Simulation summary

Within rev-vdW-DF2, the band of the antisymmetric Ga-O stretch of OH bonded to Ga (one mode per cell) at the reacting site before the step Ga-O-H* + HfCl4 → Ga-O-HfCl3* + HCl (earlier: GaMe3 binds at O-H and loses Me as CH4, then H2O replaces the grafted group's Me with OH, releasing CH4 (twice)) on α-cristobalite SiO2(101) with a single-silanol density of 4.9 nm⁻² (1.6 nm² cell) is found to have an avg. bond length (stretching bonds) of 1.818 Å.